Calculated properties

Pb₂SnSe₃ in C2/m
functional: OFR2
remark: doubtful: it includes the strain energy of another functional's geometry
ΔE_f: -0.56 eV atom⁻¹

TiS₅ in Cmcm
functional: LDA
remark: doubtful: it includes the strain energy of another functional's geometry
ΔE_f: -0.90 eV atom⁻¹

Ta2RuCoNi4 in Cmmm
functional: rev-vdW-DF2
remark: doubtful: it includes the strain energy of another functional's geometry
ΔE_f: -0.34 eV atom⁻¹

Co₂Pt₆Cu₅Ni₃ in C2
functional: PBEsol
remark: doubtful: it relaxed to a cell whose proportions differ from the given one's by over 8%
ΔE_f: -0.05 eV atom⁻¹

coesite (SiO2) in C2/c
functional: PBEsol
ΔE_f: -2.86 eV atom⁻¹
measured: formation enthalpy -906.31 kJ/mol (coesite, 298 K)

Li₂AlGaTe₄ in Pc
functional: MS1
remark: doubtful: it includes the strain energy of another functional's geometry
ΔE_f: -0.74 eV atom⁻¹

ordered MgS₀.₈Te₀.₂ in I4/m
functional: PBEsol
ΔE_f: -1.30 eV atom⁻¹

IrCu in C2/m
functional: vdW-DF
remark: doubtful: it includes the strain energy of another functional's geometry
ΔE_f: 0.18 eV atom⁻¹

In3SbS6 in P21/m
functional: r²SCAN
ΔE_f: -0.64 eV atom⁻¹

SrPbSe₂ in P4/mmm
functional: BLYP
remark: doubtful: it includes the strain energy of another functional's geometry
ΔE_f: -1.50 eV atom⁻¹

Pt3TeS5 in Cm
functional: r2SCAN+D3(BJ)
ΔE_f: -0.47 eV atom⁻¹

AgAu₃Hg₂O₈ in P-1
functional: MACE-MPA-0 (machine-learned potential)
ΔE_f: -0.28 eV atom⁻¹

BaTeSe2 in P4mm
functional: HSE06
ΔE_f: -1.15 eV atom⁻¹

AlB2-type ZrB2 in P6/mmm
functional: r²SCAN
ΔE_f: -1.07 eV atom⁻¹
measured: formation enthalpy -326.6 kJ/mol (hexagonal, 298 K)

Ta2NbW5 in I4/mmm
functional: r2SCAN+SOC
remark: doubtful: it includes the strain energy of another functional's geometry
ΔE_f: -0.09 eV atom⁻¹

Ca₄Pt₃Ag in R-3m
functional: r²SCAN
ΔE_f: -0.80 eV atom⁻¹

Hf3Zr2TiAg6 in Cmm2
functional: AM05
remark: doubtful: it includes the strain energy of another functional's geometry
ΔE_f: -0.12 eV atom⁻¹

MgCdZn₂Te₄ in Pm
functional: LDA
remark: doubtful: it includes the strain energy of another functional's geometry
ΔE_f: -0.45 eV atom⁻¹

Y₂VRh₃ in R-3m
functional: LAK
remark: doubtful: it includes the strain energy of another functional's geometry
ΔE_f: -0.70 eV atom⁻¹

HfWTi2O8 in Cmmm
functional: r2SCAN+D3(BJ)-ATM
ΔE_f: -3.07 eV atom⁻¹

Sr₃Ca₃As₄P₂ in P-62m
functional: LDA
remark: doubtful: it includes the strain energy of another functional's geometry
ΔE_f: -1.16 eV atom⁻¹

ZnSb₂ in P2₁/c
functional: LDA
remark: doubtful: it includes the strain energy of another functional's geometry
ΔE_f: 0.04 eV atom⁻¹

KAg₂PSe₄ in I-42m
functional: MS0
remark: doubtful: it includes the strain energy of another functional's geometry
ΔE_f: -0.41 eV atom⁻¹

LiHfZrN3 in C2/m
functional: r²SCAN
ΔE_f: -1.77 eV atom⁻¹

UMoC₂ in Pnma
functional: r²SCAN
ΔE_f: -0.42 eV atom⁻¹

InAl₄As₃Sb₂ in Cm
functional: PET-OMat-S+D3(BJ) (machine-learned potential)
ΔE_f: -0.22 eV atom⁻¹

Cs₂Se in Fdd2
functional: PET-OMAD-S (machine-learned potential)
ΔE_f: -1.03 eV atom⁻¹

Ca₃Ga₂P₄ in C2/c
functional: r2SCAN+D3(BJ)
remark: doubtful: it includes the strain energy of another functional's geometry
ΔE_f: -1.06 eV atom⁻¹

Sc2AgAuSn2S8 in Imm2
functional: r²SCAN
ΔE_f: -1.02 eV atom⁻¹

Y₃Au₅ in P-62m
functional: PBEsol
ΔE_f: -0.83 eV atom⁻¹

Y₈Al in I4/mmm
functional: PET-OMAD-S (machine-learned potential)
ΔE_f: -0.05 eV atom⁻¹

Ag₃Hg₂In₃Te₂Se₆ in P1
functional: HSE06
ΔE_f: -0.45 eV atom⁻¹